Simulation summary

HISS + one-dimensional multiphonon theory with HSE06 coupling gives the complex formed by a substitutional F impurity at the O site and a substitutional Li impurity at the Zn site in ZnGaInO4 (P2/m, no. 10) (with its cations ordered, on the O site with 3 In + 1 Zn neighbours at a mean 2.12 Å, net spin 1 μB at charge +1 and 0 μB at charge 0, in a metastable form at charge +1) (remark: from an extrapolated curve; such values missed their lab check badly, and real capture can be far faster) a direct multiphonon capture cross-section at 300 K (hole capture at charge 0) of 2.6e-15 cm². r²SCAN + one-dimensional multiphonon theory with HSE06 coupling gives the complex formed by substitutional C and substitutional Pt in diamond cubic Si (Fd-3m, no. 227) (net spin 0 μB at charge 0 and 1 μB at charge -1) (remark: such values missed their lab check badly, and real capture can be far faster) a direct multiphonon capture cross-section at 300 K (electron capture at charge 0) of 8.4e-16 cm². HSE06 + one-dimensional multiphonon theory predicts that the complex formed by a substitutional N impurity at the C site and a C vacancy in 4H-SiC (P6_3mc, no. 186) (on the hexagonal site of C and the quasi-cubic site of C, net spin 1 μB at charge +2 and 0 μB at charge +1) (remark: the pair isn't bound at some charges; such values missed their lab check badly, and real capture can be far faster) has a direct multiphonon capture cross-section at 300 K (hole capture at charge +1) of 5.5e-19 cm², a direct multiphonon capture cross-section at 150 K (hole capture at charge +1) of 4.5e-20 cm², a direct multiphonon capture cross-section at 450 K (hole capture at charge +1) of 2.3e-18 cm², a direct multiphonon capture coefficient at 300 K (hole capture at charge +1) of 5e-12 cm³/s and an activation energy of the capture cross-section near 300 K (hole capture at charge +1) of 0.09 eV. DD-r²SCAN + one-dimensional multiphonon theory with HSE06 coupling predicts that the complex formed by a substitutional C impurity at the O site and an O vacancy in β-Ga2O3 (C2/m, no. 12) (on the O site with 4 Ga neighbours at a mean 2.01 Å and the O site with 3 Ga neighbours at a mean 1.87 Å, net spin 1 μB at charge +3 and 0 μB at charge +2) (remark: one charge is never the lowest (negative U); the pair isn't bound at some charges; the host also self-traps holes; from an extrapolated curve; the repulsion is overstated; such values missed their lab check badly, and real capture can be far faster) has a direct multiphonon capture cross-section at 300 K (hole capture at charge +2) of 3.7e-24 cm². HSE06 + one-dimensional multiphonon theory gives S on N's site next to a vacancy of Ga in wurtzite GaN (P63mc) (net spin 2 μB at charge 0 and 1 μB at charge -1) (remark: from an extrapolated curve; such values missed their lab check badly, and real capture can be far faster) a direct multiphonon capture cross-section at 300 K (electron capture at charge 0) of 1.8e-20 cm², a direct multiphonon capture cross-section at 150 K (electron capture at charge 0) of 5.4e-21 cm², a direct multiphonon capture cross-section at 450 K (electron capture at charge 0) of 7.6e-20 cm², a direct multiphonon capture coefficient at 300 K (electron capture at charge 0) of 4.8e-13 cm³/s and an activation energy of the capture cross-section near 300 K (electron capture at charge 0) of 0.08 eV. r²SCAN + one-dimensional multiphonon theory with HSE06 coupling gives the complex formed by a substitutional In impurity at the Hf site and a substitutional Nb impurity at the Hf site in m-HfO2 (net spin 1 μB at charge -1 and 2 μB at charge -2, in a metastable form at charge -1) (remark: the pair isn't bound at some charges; such values missed their lab check badly, and real capture can be far faster) a direct multiphonon capture cross-section at 300 K (electron capture at charge -1) of 1.8e-17 cm². DD-r²SCAN + one-dimensional multiphonon theory with HSE06 coupling gives a substitutional Cr impurity at the Ti site in anatase (TiO2) (net spin 1 μB at charge +3 and 2 μB at charge +2) (remark: the same atoms are lower as another defect; the spin is unsure; the carrier changes its orbital on the way; from an extrapolated curve; other routes probably dominate; such values missed their lab check badly, and real capture can be far faster) a direct multiphonon capture cross-section at 300 K (electron capture at charge +3) of 5.6e-24 cm². r²SCAN + one-dimensional multiphonon theory with HSE06 coupling gives Re on Al's site in wurtzite AlN (P63mc) (net spin 5 μB at charge -1 and 4 μB at charge -2, in a metastable form at charge -2) (remark: the carrier changes its orbital on the way; such values missed their lab check badly, and real capture can be far faster) a direct multiphonon capture cross-section at 300 K (electron capture at charge -1) of 9.1e-19 cm².